Computed values

monoclinic C<sub>4</sub>H<sub>4</sub>As<sub>8</sub> [#14] by r2SCAN+D3(BJ)-ATM → theoretical smallest valence-to-conduction band gap at the same k-point 0.825 eV
triclinic Zn<sub>3</sub>GeO<sub>4</sub> [#1] by HSE → theoretical smallest valence-to-conduction band gap at the same k-point 3.251 eV, median optical transition energy 7.836 eV